Simulation summary

* LiBiTe$_{2}$ [Fdd2, orthorhombic]: r2SCAN+D4 D$_{calc}$ 6.48 g/cm3, energy above the convex hull of competing phases 46 meV per atom
* Hf2Ta5Pd [P4/mmm]: isotropic Eliashberg theory in PBEsol T$_{c}$ (isotropic Migdal–Eliashberg) 4.4 K